Simulation summary

RbKHfCl6 (space group I-4) by r2SCAN meta-GGA -> C33 17.87 GPa, C44 4.65 GPa, Poisson's ratio from the Hill-averaged bulk and shear moduli 0.321, longitudinal wave velocity of the polycrystalline aggregate 2.452 km s⁻¹
Mn5Te4 (space group I4/m), no spin by DFT (PBEsol) -> density of states N(E) averaged over approximately E_F ± 0.2 eV 1.385 states/eV per atom, total energy relative to the ferromagnetically initialized calculation 127.5 meV per Mn atom
monoclinic Cd2Ti2SnO8 (cadmium titanium tin oxide) (space group C2/m) by HSE06 hybrid DFT -> atomic volume 13 Å³ per atom
ZrGa2-type TiAl2, +2.25% (100) biaxial strain by PET-OMat-S (machine-learned potential) -> strain energy per atom 9.177 meV atom⁻¹, average in-plane stress (tensile positive) 4.060 GPa
CClN (space group R3m) by PET-MAD-S 1.6+D3(BJ) (machine-learned potential) -> lowest Γ-point phonon frequency excluding acoustic modes (imaginary reported as negative) 122.3 1/cm
tetragonal Cd4SnTe5 (cadmium tin telluride) (space group I4/mmm) by r2SCAN meta-GGA -> ρ_calc 6.931 g/cm^3, mean NN distance 3.033 Å, unit-cell edge length a 4.336 Å, c-axis length 30.75 Å, mean bond length between the Te site and its 6 nearest neighbours 3.069 Å
tetragonal HfPd9Si2 (hafnium palladium silicide) (space group P4/mmm) by HISS -> theoretical E_gap 0.0 eV
cubic CmO2 (space group Fm-3m), -1.5% (111) biaxial strain by EV93 -> maximum atom-resolved spin moment 6.281 Bohr magnetons